Calculated properties

Q: What does r²SCAN+rVV10 give for the (011) facet of orthorhombic U8NbMo2Tc (Pmmm)?
A: The specific surface energy is 2.53 J m-2.

Q: What does DFT (r2SCAN) give for rhombohedral HoSc2Fe9 (R-3m)?
A: The compression modulus is 118 GPa.

Q: What does r²SCAN+rVV10 give for cubic Ra2AuAs (Fm-3m)?
A: The cell volume per atom is 33.5 Å^3/atom.

Q: What does r²SCAN+rVV10 give for Cd2In6Sn2AsP9 (C2)?
A: The theoretical electronic band gap is 0.82 eV.

Task: estimate the hybrid DFT (HSE06) result for AgPN2 (I-42d).
Answer: cell volume per atom 11.0 Å^3/atom

Task: estimate the DFT (r2SCAN) result for the (11-20) facet of rhombohedral Pb3Ta4O13 (R3m).
Answer: specific surface energy 1.11 J m-2

Q: What does DFT (r2SCAN) give for monoclinic K5V10O27F (Pm)?
A: The shear modulus μ is 19 GPa and the modulus of elasticity is 49 GPa.

Task: estimate the isotropic Eliashberg theory in PBEsol result for cubic Sc3ZrC3O (Pm-3m).
Answer: superconducting transition temperature from isotropic Eliashberg theory 1.7 K

Q: What does DFT (r2SCAN) give for orthorhombic MgCoB4 (Cmmm) (spin-orbit: if heavy)?
A: The lowest principal value of ρ_e-ph at 300 K from r2SCAN with any correction for spin-orbit interaction is 13.58 μΩ·cm, the resistivity along the most resistive direction divided by that along the least resistive (r²SCAN, any spin-orbit correction included) is 2.21, the ρ_ph(77 K) from Ziman's formula (r2SCAN, with any SOC correction) is 0.59 μΩ·cm, the temperature coefficient of the phonon-limited resistivity at 300 K is 0.554 % per K, the Drude relaxation time at 300 K (r2SCAN, with any spin-orbit correction) is 33.7 fs and the ħω_p (r2SCAN, incl. any SOC correction) is 2.64 eV.

Task: estimate the r²SCAN+rVV10 result for monoclinic PbSnGe2Te4 (Cm).
Answer: net magnetic moment μ 0.00 μB per atom

Task: estimate the DFT (r2SCAN) result for NaLiB2C2 (P63/mmc).
Answer: net magnetic moment μ 0.00 μB per atom

Task: estimate the DFT (r2SCAN) result for orthorhombic TlInGaPb3 (Pmmn).
Answer: cell volume per atom 28.5 Å^3/atom

Task: estimate the a fit to the RPA's screening (on r²SCAN's bands) result for 8H-carborundum (P63mc).
Answer: screening wavenumber 1.42 Å⁻¹

Q: What does r²SCAN+rVV10 give for monoclinic GaSb3O6 (P21)?
A: The shear modulus μ is 24 GPa and the modulus of elasticity is 58 GPa.

Q: What does DFT (r2SCAN) give for monoclinic Tl2AgAuGe2Te6 (C2/c)?
A: The compression modulus is 17 GPa.

Q: What does strained cells' stresses (r²SCAN) give for triclinic CaMo2O4 (P-1) (temperature: 900, bands: hse06, carriers: electrons, doping: 19)?
A: The longitudinal modulus used as AMSET input is 280 GPa.

Task: estimate the DFT (r2SCAN) result for rhombohedral LiAlSiAs2 (R3m).
Answer: cell volume per atom 20.9 Å^3/atom

Task: estimate the r²SCAN+DMFT at 600 K with no U on the anions result for rhombohedral Mg2Ti3N5 (R-3m) (double counting: following, bands: r2scan, kelvin: 600, wavelength: 5000).
Answer: band gap in the paramagnetic state (DMFT optics) 0.0 eV, reflectivity at 5000 nm (DMFT) 75 %, α(5000 nm) from DMFT 25.7 per μm, DMFT optical spectral weight below 0.5 eV relative to band theory 91 %, solar absorptance α_s of a planar surface (DMFT) 68 % and T_vis of a 10 nm metal film from DMFT 60 %

Task: estimate the DFT (r2SCAN) result for the (310) surface of MnTi2O6 (Pnnm).
Answer: specific surface energy 0.85 J m-2

Task: estimate the r²SCAN's bands fitted to HSE06's (with spin-orbit coupling) result for Ba3LaBi3 (R3c) (temperature: 900, bands: hse06, carriers: holes, doping: 19).
Answer: E_g of the adopted band structure in HSE06 with spin-orbit interaction 0.42 eV

Task: estimate the MPB, on r²SCAN+rVV10 with the gap of HSE06 result for rhombohedral MoB2S4 (R-3m).
Answer: smallest distance between the centers of two waveguides for 1310 nm light 955 nm

Q: What does hybrid DFT (HSE06) give for tetragonal GeSiS4 (I-4)?
A: The κ_L along the highest-κ_L direction (BTE, HSE06, 300 K) is 11.55 W/m·K.

Q: What does DFT (r2SCAN) give for In3S4 (I-43d)?
A: The theoretical density is 5.03 g/cm³, the cohesive energy E_c is 3.31 eV atom⁻¹ and the N(E_F) is 0.367 per eV per atom.

Q: What does r²SCAN, with independent particles give for cubic ZrRuRhAl (F-43m) (gap: HSE06, wavelength: 365, period: 100, width: 28, height: 150)?
A: The film n at 365 nm is 4.03 and the imaginary part of the film's refractive index at 365 nm is 2.50.

Q: What does r²SCANh give for orthorhombic DyScS3 (Pnma)?
A: The cell volume per atom is 21.2 Å^3/atom.

Q: What does DFT (r2SCAN) give for hexagonal Ti4GeN3 (P63/mmc)?
A: The heat of formation is -1.62 eV atom⁻¹.

Q: What does r²SCAN+rVV10 give for LiMg4Au3Al4O12 (C2/m)?
A: The heat of formation is -2.56 eV atom⁻¹.

Q: What does phonons at Γ and the response to a field (r²SCAN+rVV10) give for BaSnGeSbAs (R3m)?
A: The AMSET input static dielectric constant ε_0 is 33.8 and the effective polar optical phonon energy ħω_po is 18 meV.

Q: What does DFT (r2SCAN) give for tetragonal PbLa10S16 (P-4)?
A: The cell volume per atom is 25.0 Å^3/atom.

Task: estimate the DFT (r2SCAN) result for rhombohedral LuBiO2 (R-3m).
Answer: shear modulus μ 46 GPa and modulus of elasticity 122 GPa

Q: What does DFT (r2SCAN) give for cubic Ni2BeSi (Fm-3m)?
A: The heat of formation is -0.52 eV atom⁻¹.

Task: estimate the hybrid DFT (HSE06) result for trigonal ScAlN2 (P3m1).
Answer: theoretical electronic band gap 4.09 eV